{"compound": "YZr2Si2", "space_group": "#127", "method": "r2SCAN meta-GGA", "unscreened Drude plasma energy [eV]": 3.00, "unscreened plasma energy (minimum over polarisation directions) [eV]": 2.90, "lowest volume plasmon energy Ep [eV]": 16.38, "αs (opaque sample) [%]": 48, "visible light transmittance of a 10 nm film [%]": 27, "hyperbolic spectral bandwidth Δ(ħω) [eV]": 0.00}